Al in place of one Pd atom 4.5 Å below the Pd(111) surface by BEEF-vdW on rescaled rev-vdW-DF2 geometries (remark: the same calculation in rev-vdW-DF2 missed its lab check on pure metals) -> formation energy of substitutional Al on the Pd site (referenced to the elemental solids) -2.73 eV
substitutional Al at the Si site 4.9 Å below the Ni/Si-terminated NiSi(111) surface, lattice constants ordered b < a < c by BEEF-vdW on rescaled rev-vdW-DF2 geometries (remark: the same calculation in rev-vdW-DF2 missed its lab check on pure metals) -> formation energy of substitutional Al on the Si site (referenced to the elemental solids) -0.13 eV
Si-terminated NiSi₂(111) surface with one Si atom at 3.0 Å depth replaced by Sn by RPBE on rescaled rev-vdW-DF2 geometries (remark: the same calculation in rev-vdW-DF2 missed its lab check on pure metals) -> substitutional defect formation energy with chemical potentials from solid α-Sn and solid Si 1.23 eV, energy of segregation from the corresponding site 4.6 Å deep to this site (negative if favorable) -0.04 eV
substitutional Sb at the Sc site 4.9 Å below the Al/Sc-terminated Al₃Sc(111) surface by RPBE on rescaled rev-vdW-DF2 geometries (remark: the same calculation in rev-vdW-DF2 missed its lab check on pure metals) -> E_form(Sb_Sc) with respect to SbH₃(g) − 3/2 H₂(g) and solid Sc 2.55 eV
I in place of one Al atom 4.7 Å below the Al(111) surface by rev-vdW-DF2 (remark: this method missed its lab check on pure metals) -> substitution energy of I for Al (I referenced to gas-phase HI minus ½ H₂, Al to solid Al) 2.10 eV
substitutional As at the Co site 3.8 Å below the Si-terminated CoSi₂(111) surface by RPBE on rescaled rev-vdW-DF2 geometries (remark: the same calculation in rev-vdW-DF2 missed its lab check on pure metals; the thin clean slab is slightly more stable with its upper planes slid) -> E_f(As_Co) vs. AsH₃(g) − 3/2 H₂(g) and FM solid Co 1.83 eV
O_Si defect in the topmost plane of the Si-terminated (021) surface of ZrSi₂, axes c < a < b, O relaxes off the site by rev-vdW-DF2 (remark: this method missed its lab check on pure metals) -> formation energy of substitutional O on the Si site relative to H₂O(g) − H₂(g) and Si(s) -1.03 eV, energy of segregation from the corresponding site 5.6 Å deep to this site (negative if favorable) -2.28 eV
single Ru dopant replacing a host atom 1.2 Å under the Cu(110) surface by rev-vdW-DF2 (remark: this method missed its lab check on pure metals) -> formation energy of substitutional Ru on the Cu site (referenced to the elemental solids) 1.08 eV, energy of segregation from the corresponding site 3.7 Å deep to this site (negative if favorable) 0.15 eV
Br in place of one Mo atom 2.5 Å below the Mo(111) surface by rev-vdW-DF2 (remark: this method missed its lab check on pure metals) -> substitution energy of Br for Mo (Br referenced to gas-phase HBr minus ½ H₂, Mo to solid Mo) 4.00 eV, energy of segregation from the corresponding site 5.2 Å deep to this site (negative if favorable) 0.27 eV
substitutional Nb at the Si site 4.4 Å below the Co/Si-terminated CoSi(100) surface by BEEF-vdW on rescaled rev-vdW-DF2 geometries (remark: the same calculation in rev-vdW-DF2 missed its lab check on pure metals; the clean slab may be magnetic) -> formation energy of substitutional Nb on the Si site (referenced to the elemental solids) 1.41 eV
Al-terminated RuAl(100) surface with one Al atom at 5.8 Å depth replaced by In by rev-vdW-DF2 (remark: this method missed its lab check on pure metals) -> E_form(In_Al) with respect to InH₃(g) − 3/2 H₂(g) and solid Al -0.02 eV
W on Hf's site in amorphous Hf41Si11N48, mean over sites by RPBE on r2SCAN geometries (remark: not checked against measurements; a learned potential made the glass) -> energy of substitution with W and Hf chemical potentials taken from the bulk elements 3.07 eV